DFT results

Calculations on AlSnGaNi<sub>2</sub> [P2<sub>1</sub>/m, No. 11] with SevenNet-l3i5 (machine-learned potential) yield a formation energy per atom of -0.41 eV per atom. With PET-OMat-S (machine-learned potential), we obtain for CsKZn2Bi2 [P-3m1] an isotropic shear modulus μ (Hill approximation) of 12.36 GPa, a modulus of elasticity (Hill average) of 29.80 GPa, an elastic stiffness constant C<sub>11</sub> of 48.98 GPa, an elastic stiffness constant C<sub>12</sub> of 11.57 GPa, an elastic stiffness constant C<sub>13</sub> of 4.24 GPa and an elastic stiffness constant C<sub>33</sub> of 24.50 GPa. Calculations on TiSi<sub>4</sub>C<sub>5</sub> [R3m, No. 160] (+2% axial strain in the [1-100] direction) with PET-OMat-S (machine-learned potential) yield a strain energy per atom of 4.942 meV/atom and a longitudinal stress in uniaxial tension (+) or compression (−) of 7.186 GPa. Calculations on PtMo<sub>2</sub>S<sub>6</sub> [P-3m1, No. 164] (keeping the Zr<sub>2</sub>PtS<sub>6</sub> lattice) with rev-vdW-DF2 yield a DOS near E<sub>F</sub> (about ±0.2 eV) of 0.548 states/eV per atom. Calculations on PtNiAl2 [P4/mmm] with DFT-HSE06 yield a computed band gap of 0.00 eV. With DFT-r2SCAN, we obtain for Ge1 Pb1 Tm3 [Pm-3m, no. 221] a DOS near E<sub>F</sub> (about ±0.2 eV) of 3.003 states/eV per atom, a spin polarization near E<sub>F</sub> of -95.25 % and a largest on-site spin moment of 1.557 μB. Calculations on NaLi3Au4Br8 [R-3m] (-1.2% biaxial strain in the (0001) plane) with r²SCANh yield a computed minimum direct band gap of 3.870 eV. With DFT-HSE06, we obtain for K2HfCu2S4 [C2/m] a V/N of 20.8 Å³/atom. With HSE12, we obtain for YLi<sub>3</sub>As<sub>2</sub> [P-3m1, No. 164] a V/N of 17.3 Å³/atom. Calculations on Pd<sub>2</sub>Ni<sub>7</sub> [P-31m, No. 162] with EAM (force field) yield a lowest zone-center optical phonon frequency (negative if imaginary) of 91.13 cm^-1. Calculations on TlAlGa<sub>6</sub>La<sub>8</sub> [Fmm2, No. 42] with DFT-PBEsol yield a formation energy per atom of -0.52 eV per atom. Calculations on In<sub>8</sub>NiSc<sub>2</sub> [P4/mmm, No. 123] with DFT-r2SCAN yield a DOS near E<sub>F</sub> (about ±0.4 eV) of 0.394 states/eV per atom. Calculations on Cu<sub>2</sub>Mg<sub>4</sub>S<sub>5</sub>O [C2/m, No. 12] with SevenNet-0 (machine-learned potential) (remark: without LO-TO splitting) yield a highest Γ-point phonon frequency of 346 cm^-1. Calculations on BaSn2Te3 [P-3m1] (P-3m1 order with 17% unlike pairs) with DFT-r2SCAN yield a ΔE relative to the P-3m1 ordered structure (33% unlike pairs) of -12.64 meV/atom. With DFT-HSE06, we obtain for Bi<sub>2</sub>O<sub>2</sub>Se [Immm, No. 71] (keeping the Bi<sub>2</sub>O<sub>2</sub>S lattice) an absorption edge at α = 10 μm⁻¹ of 2.399 eV, a reflectance at 589 nm of 36.40 %, a refractive index at 589 nm of 4.042, an optical constant k at λ = 589 nm of 0.033, a refractive index at 193 nm of 1.671 and an optical constant k at λ = 193 nm of 2.589. With DFT-HSE06, we obtain for LaHfBiO6 [P312] a formation energy per atom of -2.57 eV per atom. Calculations on CrNi2AuN [P4/mmm] with DFT-r2SCAN (remark: not the ground state) yield a computed band gap of 0.00 eV. Calculations on Bi<sub>2</sub>Ba<sub>3</sub>O<sub>7</sub> [I4/mmm, No. 139] (+1% (001) biaxial strain) with MACE-MPA-0 (machine-learned potential) yield a strain energy per atom of 2.017 meV/atom and an average in-plane stress (σ<sub>xx</sub> + σ<sub>yy</sub>)/2 (tensile > 0) of 1.731 GPa. With DFT-r2SCAN, we obtain for Ga<sub>2</sub>Pd<sub>4</sub>Mg<sub>3</sub> [P-3m1, No. 164] (-1.2% (0001) biaxial strain) a lattice parameter a of 4.324 Å, a cell length c of 8.446 Å, a density of 7.749 g/cc, a mean nearest-neighbor separation of 2.643 Å, a smallest first-neighbour distance of magnesium of 2.640 Å and a maximum distance from Mg to its first-shell neighbors of 3.270 Å. Calculations on AlScY<sub>2</sub>O<sub>6</sub> [C2/m, No. 12] with SevenNet-0+D3(BJ) (machine-learned potential) yield a V/N of 11.4 Å³/atom. With DFT-PBEsol, we obtain for Sb<sub>4</sub>GaP<sub>3</sub>As<sub>2</sub> [Cm, No. 8] an average Sb-site bond length (4 nearest neighbors) of 2.732 Å. Calculations on TlAlW2O8 [P-3m1] with DFT (LDA) (remark: doubtful: it includes the strain energy of another functional's geometry) yield a formation energy per atom of -2.44 eV per atom. Calculations on GaAlS<sub>3</sub> [R3m, No. 160] with HSE06+D3 yield a computed minimum direct band gap of 2.113 eV. With DFT-r2SCAN, we obtain for Al<sub>2</sub>In<sub>6</sub>Ba [P4/mmm, No. 123] (remark: doubtful) a DOS near E<sub>F</sub> (about ±0.2 eV) of 0.547 states/eV per atom.